Simulation summary

r2SCAN+U predicts that CuPt3O6 in Cmmm, orthorhombic has a site-resolved magnetic moment (Cu) of 0.62 μB.
r2SCAN gives Y4Au2In5 in P2/m an occupation n_4d per Y atom of 2.1, a centroid of the occupied Y 4d PDOS (E_F = 0) of -2.30 eV, an occupation n_5d per Au atom of 9.5, a centroid of the occupied Au 5d PDOS (E_F = 0) of -5.29 eV, an occupation n_5s per In atom of 1.2 and a centroid of the occupied In 5s PDOS (E_F = 0) of -5.61 eV.
r2SCAN predicts that ordered Sr0.5Ca0.5SnO3 in Pmn2_1, orthorhombic has a DOS effective mass m_d* of the conduction band of 0.39 m₀, a N_c at 300 K of 6.2e+18 cm⁻³, a splitting between the lowest and second-lowest conduction bands of 2.56 eV, a hole effective mass m_p* of 3.0 m₀, a DOS effective mass m*_DOS (holes) of 4.6 m₀ and an effective density of states in the valence band at 300 K of 2.5e+20 cm⁻³.
r2SCAN gives ZrNbMo2 in P4/mmm, tetragonal a Bader partial charge averaged over Zr sites of 1.08 e, a Bader partial charge averaged over Nb sites of 0.54 e and a Bader partial charge averaged over Mo sites of -0.81 e.
HSE06 predicts that RbBa2Cr2Cl11 in I4/mmm has a calculated minimum direct energy gap of 3.89 eV.
HSE06 gives Ir2Zn in P-3m1 a calculated band gap of 0.00 eV.
r2SCAN+U gives Sr2NpO5 in C2/c, monoclinic a net spin moment of 0.00 μ_B/atom.
r2SCAN predicts that Sc2Rh5GaB2 in P4/mbm, tetragonal has a distance between the nearest rhodium and boron atoms of 2.18 angstrom, a distance between the nearest rhodium and gallium atoms of 2.60 angstrom and a distance between the nearest scandium and boron atoms of 2.63 angstrom.
r2SCAN gives Ti3Cu in P4/mmm, tetragonal a 450 nm reflectance of 55 %, a 550 nm reflectance of 53 %, a 633 nm reflectance of 65 % and a 650 nm reflectance of 67 %.
r2SCAN predicts that La2Co3IrP4 in P-4m2, tetragonal has a plasma frequency of 2.60 eV, an RMS Fermi velocity of 2.90 ×10⁵ m/s, a ρ_0λ product of 25.6 ×10⁻¹⁶ Ω m², a smallest principal plasma frequency of 1.83 eV, a largest intraband plasma frequency of 2.91 eV and a best-axis ρλ of 21.5 ×10⁻¹⁶ Ω m².
r2SCAN predicts that Mn3Co4Al in I4/mmm, tetragonal has an interband imaginary permittivity ε″ at 3 eV of 27 and an interband imaginary permittivity ε″ at 5 eV of 6.9.
r2SCAN predicts that TiNbSn4 in I4/mcm, tetragonal has a principal component of the electric field gradient at the titanium site of -7.52 ×10²¹ V/m², an asymmetry parameter of the electric field gradient at Ti of 0.00, an absolute value of the nuclear quadrupole coupling constant of titanium of 44.9 MHz, a frequency of the uppermost Ti NQR line of 9.62 MHz, a principal component of the electric field gradient at the niobium site of -5.00 ×10²¹ V/m² and an asymmetry parameter of the electric field gradient at Nb of 0.00.
r2SCAN gives ZrCoNi2 in P4/mmm, tetragonal an interband imaginary permittivity ε″ at 0.5 eV of 25, an interband imaginary permittivity ε″ at 0.75 eV of 21, an interband imaginary permittivity ε″ at 1 eV of 20, an interband imaginary permittivity ε″ at 1.25 eV of 23, an interband imaginary permittivity ε″ at 1.5 eV of 24 and an interband imaginary permittivity ε″ at 2 eV of 51.
r2SCAN gives Y2Si(PO4)2(P2O7) in P21212 a hole effective mass along the a axis of 2.0 m₀ and a c-axis hole effective mass of 4.2 m₀.
r2SCAN gives Mg2ZrSn in P4/mmm an interband imaginary permittivity ε″ at 0.5 eV of 36, an interband imaginary permittivity ε″ at 0.75 eV of 20, an interband imaginary permittivity ε″ at 1 eV of 19, an interband imaginary permittivity ε″ at 1.25 eV of 20, an interband imaginary permittivity ε″ at 1.5 eV of 18 and an interband imaginary permittivity ε″ at 2 eV of 15.
r2SCAN predicts that Ti10Ga6C in P-31m has an occupation n_3d per Ti atom of 2.8, a centroid of the occupied Ti 3d PDOS (E_F = 0) of -1.47 eV, an occupation n_4s per Ga atom of 1.2, a centroid of the occupied Ga 4s PDOS (E_F = 0) of -6.51 eV, an occupation n_4p per Ga atom of 2.6 and a centroid of the occupied Ga 4p PDOS (E_F = 0) of -2.18 eV.